A Si atom (bonded to 4 N at 1.69 to 1.90 Å; 4.9 Å from the defect's centre; 2.4 Å into the amorphous Si3N4 from the interface) at a Si dangling bond (backed by three N) with Al in place of the Si (charge 0; 1.8 Å into the amorphous Si3N4 from the interface) in a stack of SiO₂/Si₃N₄ was studied in PBEsol ΔSCF on HSE06 geometries (remark: atoms' shifts narrowly missed their lab check; one small model of the interface; the frozen core made Si's shifts 12% too large in test molecules), where its EB − ⟨EB⟩ for Si 2p (average taken inside the amorphous Si₃N₄ without the defect) equals 0.88 eV, its Si 2p binding energy shift due to initial-state effects, relative to the line averaged over the interior of the amorphous Si₃N₄ before the defect is introduced equals 0.99 eV and its total minus initial-state Si 2p BE shift, both measured from the mean line inside the amorphous Si₃N₄ with the defect absent equals -0.11 eV.
Within rev-vdW-DF2, the band of the scissor of OH2 bonded to Y (one mode per cell) at the reacting site before the step Y-O-H* + HfCl4 → Y-O-HfCl3* + HCl (earlier: YCp3 binds at O-H and loses Cp as CpH, then H2O replaces the grafted group's Cp with OH, releasing CpH (twice)) on α-cristobalite SiO2(101) with 4.9 single silanols per nm² (1.6 nm² cell) (remark: such values missed their lab check in r2SCAN+rVV10; one OH had gained or lost an atom beforehand, which the equation doesn't show) is found to have a harmonic vibrational frequency of 1536 cm-1.